DFT results

amorphous ternary oxide containing gallium and zinc in a mole ratio of 1 to 5, H atom (neighbours Zn at 1.67 Å (which has 3 O), Zn at 1.74 Å (3 O); nearest O at 2.90 and 2.92 Å) at an O vacancy holding one H (charge 0; as H on metal; the missing O was bonded to 1 Ga and 2 Zn; nearest metals Zn at 1.8 Å, Zn at 2.1 Å, Zn at 2.7 Å, Ga at 2.7 Å and Zn at 2.8 Å) | DFT-r2SCAN (remark: a learned potential made the glass; this form is never the stable one in HSE06) | s-like net spin within the atom's PAW radius: 0.002 electrons
α-cristobalite SiO2(101) surface with 4.9 single silanol groups per nm², band of the symmetric Si-C stretch of CH3 bonded to Si (mixed with the symmetric Si-O stretch of O bonded to two Si; one mode per cell) at the reacting site before the step O-SiMe3* + ZrCp(NMe2)3 → O-Zr(C5H5)(NMe2)2* + SiMe3(NMe2) (earlier: SiMe3(NMe2) binds at O-H and loses NMe2 as HNMe2), simulation cell of 1.6 nm² | DFT-PBEsol (remark: not checked against measurements; less sure, as it couples to atoms that were held) | infrared intensity per cell for polarization perpendicular to the surface: 5.6 km/mol